First-principles data

1. a-InGaO (In:Ga = 1:1), Ga atom (bonded to 4 O; 2.71 Å from the defect) at an O vacancy holding one H (charge +1; as H on metal; the missing O was bonded to 3 In and 1 Ga; nearest metals In at 2.5 Å, In at 2.5 Å, In at 2.7 Å, Ga at 2.7 Å and In at 3.0 Å): LAK on r2SCAN geometries (remark: such values missed their lab check; a learned potential made the glass; includes a lasting rearrangement of the glass) quadrupole interaction constant C_Q of the ⁷¹Ga nucleus 12.4 MHz
2. monoclinic hafnium dioxide (P2$_1$/c), Zr–Ta complex (Zr$_{Hf}$–Ta$_{Hf}$), charge -1, spin 1, about C1 symmetry, nucleus: O with 3 Hf at 2.12 to 2.24 Å and 1 Ta at 2.20 Å, 2.2 Å from the atom with the most spin: DD-PBE0 on HSE06 geometries isotropic ¹⁷O HFCC 0.93 MHz, anisotropic ¹⁷O hyperfine coupling constant b (A∥ = a + 2b) -2.66 MHz, ¹⁷O NQCC -1.00 MHz, integrated spin magnetization in the atom's Voronoi volume 0.071 electrons
3. Ru (elemental ruthenium) (P6$_3$/mmc), (0001) cleavage through a layer of substitutional Pd on Ru sites, Pd coverage 3.95 atoms nm⁻² or 1 per 4 primitive 1×1 cells, no net cell charge, cleavage through a 2.13 Å interlayer gap: r2SCAN decohesion stress at 2.2 Å opening without atomic relaxation 6.69 GPa
4. fluorinated (110) surface of rutile SnO$_2$ bearing 9.3 F atoms per nm², top Sn atom (originally bonded to 5 O and 1 F) carrying 2 dmae (the surface has 2 F fewer; dmae = 2-dimethylaminoethoxide), cell area 1.29 nm²: r2SCAN+rVV10 (remark: a ligand is more a radical than an anion; a state may be metastable; its electronic state is in doubt; sensitive to the slab's thickness) Bader charge of the Sn atom 2.54 e, sum of the Bader charges of the ligands -0.43 e, outward movement of the Sn atom 0.64 Å, shortest Sn-surface bond distance, d$_{min}$ 2.14 Å, number of bonds anchoring the tin atom to the surface that remain 4
5. SiHCl$_3$(ad) → SiCl$_3$(ad) + H(ad) on Co/Si-terminated CoSi(100) precovered with 13.7 × 10¹⁴ Si atoms/cm², A = 1.17 nm²: harmonic transition-state theory on r2SCAN+rVV10//rev-vdW-DF2 (remark: the same calculation in rev-vdW-DF2 missed its lab check on clean surfaces' barriers; the slab's lower magnetic state isn't used; may be too fast, as any rise to the separated fragments isn't counted) log10 k$_{fwd}$ (s⁻¹) at 200 °C 5.4, log10 k$_{fwd}$ (s⁻¹) at 300 °C 6.7, log10 k$_{fwd}$ (s⁻¹) at 400 °C 7.6, log10 of the reaction probability per incident gas molecule at 300 °C -5.7
6. zinc-blende SiGe, Pd substitutional on Si (Pd$_{Si}$), an ordered alloy, charge -1, spin 1/2, about C1 symmetry, nucleus: Si with 4 Ge at 2.40 to 2.41 Å, 3.99 Å from the atom with the most spin, mean of 2 alike: DD-PBE0 on HSE06 geometries (remark: not the lowest state that a search found; the ground state is unsure; sensitive to the k-mesh; rough, as it's sensitive to the k-mesh; the isotropic part lacks core polarization) Si-29 contact hyperfine constant -21.8 MHz, axial component b of the ²⁹Si hyperfine tensor (A∥ = a + 2b) -2.92 MHz
7. Si-terminated HfSi(210) slab with HfF$_3$ adsorbed (bulk axes b < c < a): RPBE//rev-vdW-DF2 (remark: the same calculation in rev-vdW-DF2 missed its lab check on binding energies) harmonic ΔG$_{ads}$ at 200 °C, 10 Pa -0.98 eV, harmonic ΔG$_{ads}$ at 300 °C, 10 Pa -0.71 eV, harmonic ΔG$_{ads}$ at 400 °C, 10 Pa -0.43 eV
8. hydroxylated bixbyite In$_2$O$_3$(111) surface with 3.4 bridging OH groups per nm², surface O atom (bonded to H and In, and to Mg of the adsorbate; 0.7 Å above the adsorbate-free surface's top heavy atom) beside the adsorbed product of the step O-H* + MgCp2 → O-Mg(C5H5)* + CpH, areal coverage of 0.56 per square nanometer: HSE06 ΔSCF on r2SCAN+rVV10 geometries (remark: its lab check passed, but had no case like this; the product may have lower forms) O 1s core ionization energy (relative to the vacuum level of the surface with no adsorbate, calibrated using one experimental peak) 535.77 eV, ΔBE(O 1s) vs. the substrate peak 1.94 eV
9. Ti substituting for Ni at the NiAl(110)/Si-terminated 3C-SiC(111) coincidence interface, substituting for Ni 0.9 Å from the interface plane, one solute atom per 1.16 nm², matched at 10:14 surface cells, rotated by 10.9°, SiC strained by 1.4% and -0.6%: r2SCAN (remark: not checked against measurements; an idealized interface, with no sites tried inside the SiC) solute segregation energy, referenced to a substitutional site in bulk NiAl (negative values favour segregation) -1.43 eV
10. t-phase ZrO$_2$ (P42/nmc) with 12.5% Tb (cation-site basis) and 3.12% compensating O vacancies (O-site basis), σ = 0, single SQS configuration, Zr$_{28}$Tb$_4$O$_{62}$: HSE06 (remark: not checked against measurements; the tetragonal cell is distorted, and is tetragonal only on average; 4f levels left out) calculated band-gap energy (counting any defect levels) 5.58 eV
11. α-aluminium oxide (R$\bar{3}$c), Y–Y complex (Y$_{Al}$–Y$_{Al}$), charge +2, spin 1, about C1 symmetry, nucleus: Al with 6 O at 1.83 to 1.98 Å, 1.87 Å from the atom with the most spin: r2SCAN on HSE06 geometries (remark: the isotropic part lacks core polarization) isotropic component of the aluminum-27 hyperfine interaction -8.42 MHz, ²⁷Al dipolar hyperfine coupling b (A$_∥$ = a$_{iso}$ + 2b) 0.30 MHz
12. one fluorine atom introduced into the amorphous Ta$_{36}$Si$_{14}$N$_{50}$ structure, strongest binding site in one cell, Ta neighbor distances 2.22/2.35/2.40/2.56 Å: r2SCAN (remark: a most stable site has a host atom moved to another place, and a lower one may have been missed; a learned potential made the glass) lowest of the three F vibrational frequencies with host atoms fixed 223 cm^-1, intermediate of the three vibrational eigenfrequencies of the F atom in a static host 255 cm^-1, vibrational frequency ν$_{max}$ of F (highest of 3 modes, fixed host) 347 cm^-1
13. ZrSiO4 (I41/amd), N on O's site, net spin 0 μB at charge +1 and 1 μB at charge 0: DD-r2SCAN + one-dimensional multiphonon theory with HSE06 coupling (remark: one charge is never the lowest (negative U); the same atoms are lower as another defect; a lower electronic state was found; the carrier changes its orbital on the way; one vibration describes it poorly; other routes probably dominate; such values missed their lab check badly, and real capture can be far faster) hole-capture cross section of the 0 charge state at 300 K, direct multiphonon process 1.7e-16 cm²
14. CpRh(C4H6) + PH$_3$ gas-phase protolysis to Rh(CH$_2$CHCHCH$_2$)(PH$_2$) + CpH: ωB97X-D3(BJ) newly formed Rh–P bond distance in product 1 2.22 Å, Mayer's bond order for the new rhodium-phosphorus bond in the first-listed product 1.13, Hirshfeld charge of Rh in the first product 0.23 e, newly formed H–C bond distance in product 2 1.11 Å, Mayer bond index for the H-C bond formed in the second product 0.92
15. SiO$_2$/Si(001) (model 3), Si atom (bonded to 1 H at 1.47 Å and 3 Si at 2.32 to 2.33 Å; bonded to the added H; 2.1 Å into the Si from the interface) at a Si vacancy with added 3 H (charge -1; 3.3 Å into the Si from the interface) in a stack: PBEsol ΔSCF on HSE06 geometries (remark: atoms' shifts narrowly missed their lab check; one small model of the interface; the frozen core made Si's shifts 12% too large in test molecules) Si 2p core-level binding-energy shift ΔE$_B$ from the average peak position inside the pristine silicon -0.51 eV, initial-state Si 2p CLS vs. the mean line of the defect-free Si interior -0.83 eV, final-state contribution to the Si 2p core-level shift relative to the mean line inside defect-free Si 0.32 eV
16. AuAl2 (Fm-3m), interstitial Br, most stable site, Br next to 4 Al and 1 Au, host Au displaced off the lattice sites, Br taken from HBr with release of H2: r2SCAN (remark: not checked against measurements; the lowest interstitial has a host atom off its site, which may take a high barrier to reach; in the undisturbed crystal it would dissolve less, bind to vacancies much more strongly and perhaps move faster) energy of solution ΔE$_{sol}$ (ZPE not included) 3.50 eV, zero-point-corrected energy of solution ΔE$_{sol}$ 3.50 eV
17. Mg diffusion along the Σ9 (114)[1-10] symmetric tilt grain boundary in bcc Mo: RPBE (remark: the same calculation in r2SCAN missed its lab check) diffusion barrier of the Mg_MoV_Mo pair along [1$\bar{1}$0] 2.21 eV, diffusion barrier of the Mg_MoV_Mo pair along [22$\bar{1}$] 2.51 eV, E$_m$ of the Mg interstitial/interstitialcy along [22$\bar{1}$] 2.22 eV
18. ZnSe (F-43m) at 6.25% In occupancy of the Zn site (1.4×10²¹ In atoms per cm³), periodically repeated neutral dopants, lattice constants fixed at the undoped r2SCAN values, no SOC: LAK on r2SCAN geometries (remark: not checked against measurements; its carriers are neither clearly free nor bound) mean energy of the majority-spin In s level in the conduction band (above the valence band edge) 2.33 eV, bottom of the majority-spin In s level in the conduction band (above the valence band edge) 2.01 eV, top of the majority-spin In s level in the conduction band (above the valence band edge) 2.40 eV, filling of the majority-spin In s level in the conduction band 97 %, share on In of the majority-spin In s level in the conduction band 39 %
19. amorphous In-Ga-Zn oxide (In:Ga:Zn = 3:1:1), O atom (bonded to 2 In and 2 Ga; 3.50 Å from the defect) at an O vacancy (charge +2; the missing O was bonded to 2 In and 2 Zn; nearest metals In at 2.0 Å, In at 2.2 Å, Zn at 2.6 Å, Zn at 2.9 Å and Zn at 3.1 Å): LAK on r2SCAN geometries (remark: such values missed their lab check; a learned potential made the glass; includes a lasting rearrangement of the glass; the sign means little, as η is near 1) ¹⁷O C_Q -1.62 MHz
20. monoclinic zirconium oxide (P2$_1$/c), Ge–Ga complex (Ge$_{Zr}$–Ga$_{Zr}$), charge 0, spin 1/2, about C1 symmetry, nucleus: Zr with 7 O at 2.07 to 2.24 Å, 3.89 Å from the atom with the most spin: HSE06 (remark: a lower, rearranged state exists; the isotropic part is numerically unsure by about 3 MHz; the isotropic part lacks core polarization) A(⁹¹Zr) principal value (smallest in magnitude) 1.70 MHz, intermediate-magnitude principal value of the ⁹¹Zr hyperfine tensor -1.70 MHz, ⁹¹Zr principal hyperfine coupling constant of largest magnitude 2.01 MHz
21. sphalerite-type cadmium(II) telluride, Hg substitutional on Cd (Hg$_{Cd}$), charge 0, atom: Te with 3 Cd at 2.84 Å and 1 Hg at 2.85 Å, 2.8 Å from the defect: r2SCAN net Bader charge on Te in the ground state -0.49 e, defect-induced change in the Bader charge on tellurium 0.11 e
22. otherwise H-covered InN(0001), reaction SiH4(g) + NH2* → NH(SiH3)* + H2(g) (exchange with a surface group; the molecule's Si atom gives one of its own H atoms to the leaving group, and takes the surface's) at a surface In atom, H on three top atoms in four, a neighbouring In bears H, 1.30 nm² cell: r2SCAN+rVV10 (remark: the surface rearranged as it relaxed) product-state bond length of the newly formed Si–N bond 1.69 Å, product-state bond length of the newly formed Si–H bond 1.48 Å
23. extra iridium atom in H-free silicon oxycarbide glass containing 9% C, total charge +1, E$_F$ halfway between the band edges, sample mean over cells with the metal at each cell's lowest-energy site: r2SCAN+rVV10 on r2SCAN geometries (remark: not checked against measurements; the glass is a bond-switching model) solution energy relative to bulk Ir 3.81 eV, formation energy with μ_Ir set to the energy of an isolated Ir atom -3.77 eV
24. V_S near the a-SiO$_2$/1L-MoS$_2$ interface, z = 1.5 Å into the ML MoS$_2$ from interface 1, site with 3 Mo nearest neighbours: r2SCAN+rVV10 (remark: one site in one model; a nearby site is lower; a lower state of another sort isn't counted; includes a wider rearrangement of the stack; not converged with the cell's size; a broken-symmetry spin state; the same calculation in HSE06 missed its lab check) effective Hubbard correlation energy U of the defect at charge -1 0.76 eV